We ran PBE+D3(BJ) on trigonal TiMo2NbS8 [P3m1] (-3% strain applied along the [1-100] axis) and found that its N(E) within ~0.4 eV of EF is 0.289 states/eV per atom, its strain energy per atom is 9.475 meV atom⁻¹ and its σ (uniaxial, tension positive) is -5.522 GPa.
When hexagonal TaC [P63mc] is calculated with PBEsol, the N(E) within ~0.4 eV of EF is 0.370 states/eV per atom.
When monoclinic Ga6N5As [Cm] is calculated with optB86b-vdW, the N(E) within ~0.4 eV of EF is 0.043 states/eV per atom.
When monoclinic ordered Hf0.4Zr0.6Se2 [C2/m] (+1.5% [010] uniaxial strain, lateral dimensions fixed) is calculated with PBE (remark: doubtful), the N(E) within ~0.4 eV of EF is 0.332 states/eV per atom.
We ran PBE+D3(BJ) on trigonal Mo3ReS4Se4 [P3m1] (under 4 GPa) and found that its N(E) within ~0.4 eV of EF is 0.241 states/eV per atom and its largest atomic spin magnetic moment is 0.000 μB.
We ran PBE on cubic Mo3Fe3N [Fd-3m] (remark: not the ground state) and found that its N(E) within ~0.4 eV of EF is 1.034 states/eV per atom.
We ran PBEsol on tetragonal Ru4RhCoAl6 [P4mm] (under biaxial strain of +2.25% in the (001) plane) (remark: doubtful) and found that its N(E) within ~0.4 eV of EF is 0.578 states/eV per atom.
We ran PBEsol on hexagonal WCu5 [P6322] ([1-100], [11-20] shear strain component = +1.8%) and found that its N(E) within ~0.4 eV of EF is 0.655 states/eV per atom, its strain energy per atom is 0.718 meV atom⁻¹ and its shear component of the stress tensor is 1.082 GPa.